MgNiSc (space group No. 189); r2SCAN meta-GGA; formation enthalpy: -0.2 eV per atom